DFT results

Ca2O3S3Ti2 (space group #42)
functional: r2SCAN
remark: doubtful: the cell and its end members may not have kept one structure
mixing energy relative to CaTiO3 and CaTiS3 in the I4/mcm structure: 26.36 meV per atom